Calculated properties

| Compound | Space group | Case | Method | Remark | Formation energy [eV] |
|---|---|---|---|---|---|
| Zn2Cd2Mg3O7 | Cm | neutral Cd(Zn) defect (site 2 of 2), 42-atom supercell, referenced to the pure elements | DFT-r2SCAN | - | 1.1 |
| Zn7PdCa2 | P-4m2 | neutral Pd(Zn) defect (site 1 of 5), 30-atom supercell, referenced to the pure elements | r2SCAN+SOC | doubtful: it includes the strain energy of another functional's geometry | -0.7 |
| TaNb14Ir | Cmmm | neutral Nb vacancy (site 6 of 6), 32-atom cell, from the pure elements | r2SCAN+SOC | doubtful: it includes the strain energy of another functional's geometry | 3.1 |
| AlCoFe | P3m1 | neutral Fe(Co) defect (14-fold site), 36-atom supercell, referenced to the pure elements | r2SCAN+rVV10 | - | 0.5 |
| MgCaGe | P31m | neutral V(Ge) defect (next to 3 Ca and 6 Mg), 27-atom supercell, referenced to the pure elements | BLYP | doubtful: it includes the strain energy of another functional's geometry | 2.7 |
| Nb3Ti3C2N4 | Pm | neutral V(C) defect (next to 4 Nb and 2 Ti), 24-atom supercell, referenced to the pure elements | PET-OMat-S (machine-learned potential) | - | 0.4 |
| LaCsTe2 | R-3m | neutral V(La) defect, 28-atom supercell, referenced to the pure elements | DFT-r2SCAN | - | 8.2 |
| Li2BiSbTe4 | P2/m | neutral Sb-on-Te antisite (next to 2 Bi, 3 Li and 1 Sb), 32-atom cell, from the pure elements | r2SCAN+D3(BJ)-ATM | doubtful: it includes the strain energy of another functional's geometry | 1.3 |
| Ge5Si3 | Pm | neutral Si(Ge) defect (site 5 of 5), 32-atom supercell, Ge-rich conditions | DFT-HSE06 | doubtful: it includes the strain energy of another functional's geometry | -0.1 |
| BaPd4BiP2 | P4/mmm | neutral P vacancy, 32-atom cell, from the pure elements | DFT-PBEsol | doubtful | 1.9 |
| SnGaMg6 | P4/mmm | neutral Ga(Mg) defect (next to 8 Mg and 4 Sn), 32-atom supercell, referenced to the pure elements | DFT (LDA) | - | 0.2 |
| Ga4Rh3 | R-3m | neutral V(Rh) defect (14-fold site), 28-atom supercell, Rh-rich conditions | SevenNet-0 (machine-learned potential) | - | 1.6 |
| Zn7S5SeTe | R3m | neutral S vacancy (site 5 of 5), 42-atom cell, from the pure elements | DFT-r2SCAN | - | 4.1 |
| HfCu2Tl2Se4 | C2/m | neutral V(Tl) defect, 27-atom supercell, referenced to the pure elements | DFT-HSE06 | doubtful: it includes the strain energy of another functional's geometry | 0.8 |
| SnCdAg2Se4 | Pm | neutral Sn(Cd) defect, 32-atom supercell, referenced to the pure elements | DFT-r2SCAN | - | 0.3 |
| HfZn2O4 | Imma | neutral V(Hf) defect, 28-atom supercell, referenced to the pure elements | DFT-r2SCAN | - | 15.8 |
| Y3Se2 | R-3m | neutral V(Y) defect (3-fold site), 35-atom supercell, Y-rich conditions | DFT-r2SCAN | - | 2.1 |
| cotunnite-type CaF2 | - | neutral N(i) defect, 48-atom supercell, Ca-rich conditions | DFT-PBEsol | - | 6.6 |
| Zn7Pd2Zr3 | C2/m | neutral V(Pd) defect, 36-atom supercell, referenced to the pure elements | r2SCAN-L | doubtful: it includes the strain energy of another functional's geometry | 1.6 |
| ZnNiCe | P-62m | neutral V(Ni) defect (6-fold site), 27-atom supercell, referenced to the pure elements | DFT-PBEsol | - | 1.2 |
| Al2Ti3Hf2C3 | R3m | neutral V(Ti) defect (site 1 of 3), 40-atom supercell, referenced to the pure elements | PET-MAD-S 1.6 (machine-learned potential) | - | 5.4 |
| Sc8CN3S3 | R-3m | neutral V(S) defect, 30-atom supercell, referenced to the pure elements | DFT-r2SCAN | - | 4.4 |
| SnAl2Ag9 | P4/mmm | neutral C(i) defect, 24-atom supercell, referenced to the pure elements | DFT-r2SCAN | - | 2.8 |
| Y2MnS4 | Cmc21 | neutral Y vacancy (7-fold site), 28-atom cell, from the pure elements | DFT (LDA) | not the ground state; doubtful: it includes the strain energy of another functional's geometry | 6.5 |